Simulation summary

compound & symmetry & system & functional & isotropic part of the ⁴⁷Ti hyperfine tensor [MHz] & A$_{dip}$(⁴⁷Ti) (A∥ = A$_{iso}$ + 2A_dip) [MHz] & C$_{Q}$(⁴⁷Ti) [MHz] & site spin magnetisation (Voronoi-cell integration) [electrons] \\
\hline
rutile TiO2 & P42/mnm & Al on Ti's site next to F on O's site, charge +1, spin 1/2, about C1 symmetry, nucleus: Ti with 6 O at 1.86 to 2.16 Å, 2.16 Å from the atom with the most spin & DD-PBE0 on HSE06 geometries & 2.53 & -0.17 & -18.9 & -0.020 \\